Simulation summary

Q: What does r²SCAN on HSE06 geometries give for a complex of manganese in an interstitial position and a boron substitutional in diamond cubic Si (Fd-3m, No. 227) (charge +1, spin 5/2, about C3v symmetry, nucleus: Si with 4 Si at 2.35 to 2.47 Å and 1 Mn at 2.48 Å, 2.48 Å from the atom with the most spin, mean of 3 alike) (remark: the isotropic part lacks core polarization)?
A: The A_iso(²⁹Si) is 0.33 MHz and the ²⁹Si anisotropic hyperfine parameter b (with A∥ = a + 2b) is 1.35 MHz.

Q: What does PBEsol give for Y,Ce-codoped t-Hf0.5Zr0.5O2 (P42/nmc) with 12.5% Y and 6.25% Ce on the cation sublattice and 3.12% of O sites vacant for charge compensation (stress-free, one quasi-random Hf13Zr13Y4Ce2O62 cell) (remark: the tetragonal cell is distorted, and is tetragonal only on average; nearer to cubic than to tetragonal)?
A: The pseudocubic short-axis length is 5.126 Å, the second-longest pseudocubic lattice parameter is 5.135 Å and the long-axis lattice parameter of the pseudocubic cell is 5.140 Å.

Q: What does r2SCAN give for an O atom (bonded to 2 In and 1 Zn; 3.53 Å from the defect) at an O vacancy holding one H (charge +1; as H on metal; the missing O was bonded to 2 Ga and 1 Zn; nearest metals Ga at 1.8 Å, Zn at 2.0 Å, Ga at 2.8 Å, Zn at 3.2 Å and In at 3.3 Å) in amorphous InGaZnO4 (remark: not checked against measurements; a learned potential made the glass; without the cell's charged background, about 0.2 eV higher per unit of positive charge; with the core hole its sign may differ)?
A: The initial-state O 1s core-level shift (CLS) from the mean O binding energy in the defect-free film is -0.22 eV and the initial-state O 1s core-level binding energy shift relative to the same atom in the defect-free structure is 0.01 eV.

Q: What does rev-vdW-DF2//r²SCAN+rVV10 give for EtOH adsorbed on GaN(0001), with NH2 on three in four of the top Ga atoms and NH3 on the rest (coverage 0.95 per nm², intact) (remark: not checked against measurements; the slab has an unscreened polarization field)?
A: The binding energy to the surface (negative if bound) is -0.40 eV.